At the MACE-MPA-0 (machine-learned potential) level, TiMgS3 (C2/c, No. 15) shows a bulk modulus K of 46 GPa. According to r2SCAN, InKCl3 (R-3, No. 148) has a bulk modulus K of 18 GPa. According to PBEsol, ordered In0.5Sc0.5N (Pmc21, No. 26) has a bulk modulus K of 139 GPa. According to MACE-MPA-0 (machine-learned potential), Ru3Ir3Nb2 (P-3m1, No. 164) has a bulk modulus K of 317 GPa. At the PBEsol level, PbInScBr6 (P312, No. 149) shows a bulk modulus K of 17 GPa. According to PET-OMat-S (machine-learned potential), SnIrHf (Pnma, No. 62) has a bulk modulus K of 112 GPa. At the SevenNet-l3i5 (machine-learned potential) level, LuIrAl (P-62m) (remark: doubtful: it relaxed to a cell whose proportions differ from the given one's by over 8%) shows a bulk modulus K of 140 GPa. According to SevenNet-0 (machine-learned potential), GaInPSb (P3m1, No. 156) has a bulk modulus K of 46 GPa.